Computed values

crystal	symmetry	case	method	remark	result
BaAgVS4	P21/m	free carriers (electrons)	r2SCAN + SOC	The undoped crystal's own electrons and holes change the coefficient by 10 μV/K or more up to 10¹⁸ per cm³ at 900 K, and the second set's often at heavier doping and lower temperature too. Those values hang on the gap, and on giving electrons and holes the same relaxation time. r2SCAN usually makes a gap too narrow. HSE06 gives these bands a gap of 1.83 eV	highest power factor over relaxation time (300 K) 6.7 ×10¹⁰ W/(m K² s); highest power factor over relaxation time (600 K) 16 ×10¹⁰ W/(m K² s); highest power factor over relaxation time (900 K) 20 ×10¹⁰ W/(m K² s)
tetragonal Mg2CoH5	-	free carriers (electrons)	HSE06 + SOC	-	highest power factor over relaxation time (300 K) 7.8 ×10¹⁰ W/(m K² s); highest power factor over relaxation time (600 K) 22 ×10¹⁰ W/(m K² s); highest power factor over relaxation time (900 K) 40 ×10¹⁰ W/(m K² s)
Ba3ZnO4	R-3c	valence-band holes	HSE06 + SOC	-	highest power factor over relaxation time (300 K) 19 ×10¹⁰ W/(m K² s); highest power factor over relaxation time (600 K) 36 ×10¹⁰ W/(m K² s); highest power factor over relaxation time (900 K) 46 ×10¹⁰ W/(m K² s)
rock-salt BaO	Fm-3m	electrons	HSE06 + SOC	-	highest power factor over relaxation time (300 K) 11 ×10¹⁰ W/(m K² s); highest power factor over relaxation time (600 K) 30 ×10¹⁰ W/(m K² s); highest power factor over relaxation time (900 K) 54 ×10¹⁰ W/(m K² s)
K3VO(CO3)(O2)2	Cm	holes	HSE06 + SOC	The holes are so heavy that they may hop rather than move in bands, which the calculation assumes	highest power factor over relaxation time (300 K) 2.6 ×10¹⁰ W/(m K² s); highest power factor over relaxation time (600 K) 1.6 ×10¹⁰ W/(m K² s); highest power factor over relaxation time (900 K) 1.5 ×10¹⁰ W/(m K² s)
Ba5ZrN4F2	Amm2	holes	HSE06 + SOC	-	highest power factor over relaxation time (300 K) 7.5 ×10¹⁰ W/(m K² s); highest power factor over relaxation time (600 K) 18 ×10¹⁰ W/(m K² s); highest power factor over relaxation time (900 K) 29 ×10¹⁰ W/(m K² s)
LaYCrN4	P21/m	free carriers (electrons)	r2SCAN + SOC	-	highest power factor over relaxation time (300 K) 9.0 ×10¹⁰ W/(m K² s); highest power factor over relaxation time (600 K) 20 ×10¹⁰ W/(m K² s); highest power factor over relaxation time (900 K) 28 ×10¹⁰ W/(m K² s)
Be2GeSiAs4	I-4	holes	HSE06 + SOC	-	highest power factor over relaxation time (with a coefficient of at least 100 microvolt per K, 300 K) 6.9 ×10¹⁰ W/(m K² s); highest power factor over relaxation time (with a coefficient of at least 100 microvolt per K, 600 K) 28 ×10¹⁰ W/(m K² s); highest power factor over relaxation time (with a coefficient of at least 100 microvolt per K, 900 K) 58 ×10¹⁰ W/(m K² s)
Mg2InSbN4	Pmn21	electrons	HSE06 + SOC	-	highest power factor over relaxation time (300 K) 1.8 ×10¹⁰ W/(m K² s); highest power factor over relaxation time (600 K) 4.9 ×10¹⁰ W/(m K² s); highest power factor over relaxation time (900 K) 8.8 ×10¹⁰ W/(m K² s)
half-Heusler HoPtSb	-	valence-band holes	r2SCAN + SOC	The undoped crystal's own electrons and holes change the coefficient by 10 μV/K or more up to 10¹⁹ per cm³ at 600 K and up to 10¹⁹ at 900 K, and the second set's often at heavier doping and lower temperature too. Those values hang on the gap, and on giving electrons and holes the same relaxation time. In the DFT code and without spin-orbit coupling, HSE06 gives these bands a gap of 0.74 eV	highest power factor over relaxation time (300 K) 3.6 ×10¹⁰ W/(m K² s); highest power factor over relaxation time (600 K) 11 ×10¹⁰ W/(m K² s); highest power factor over relaxation time (900 K) 25 ×10¹⁰ W/(m K² s)
Ba2MgBi2	Cmc21	free carriers (electrons)	HSE06 + SOC	-	highest power factor over relaxation time (with a coefficient of at least 100 microvolt per K, 300 K) 3.3 ×10¹⁰ W/(m K² s)
ScGaO3	C2/c	holes	r2SCAN + SOC	-	highest power factor over relaxation time (300 K) 11 ×10¹⁰ W/(m K² s); highest power factor over relaxation time (600 K) 20 ×10¹⁰ W/(m K² s); highest power factor over relaxation time (900 K) 22 ×10¹⁰ W/(m K² s)
Ba2CaUO6	P21/c	free carriers (electrons)	HSE06 + SOC	The electrons are so heavy that they may hop rather than move in bands, which the calculation assumes	highest power factor over relaxation time (300 K) 0.42 ×10¹⁰ W/(m K² s); highest power factor over relaxation time (600 K) 0.22 ×10¹⁰ W/(m K² s); highest power factor over relaxation time (900 K) 0.15 ×10¹⁰ W/(m K² s)
TlVO2(SO4)·3H2O	P21	valence-band holes	HSE06 + SOC	The holes are so heavy that they may hop rather than move in bands, which the calculation assumes	highest power factor over relaxation time (300 K) 9.0 ×10¹⁰ W/(m K² s); highest power factor over relaxation time (600 K) 8.1 ×10¹⁰ W/(m K² s); highest power factor over relaxation time (900 K) 6.3 ×10¹⁰ W/(m K² s)
CsNbN2	Fd-3m	free carriers (electrons)	r2SCAN + SOC	-	highest power factor over relaxation time (with a coefficient of at least 100 microvolt per K, 600 K) 16 ×10¹⁰ W/(m K² s)
Ga2SbP	P-4m2	free carriers (electrons)	HSE06 + SOC	-	highest power factor over relaxation time (with a coefficient of at least 100 microvolt per K, 300 K) 4.1 ×10¹⁰ W/(m K² s); highest power factor over relaxation time (with a coefficient of at least 100 microvolt per K, 600 K) 14 ×10¹⁰ W/(m K² s)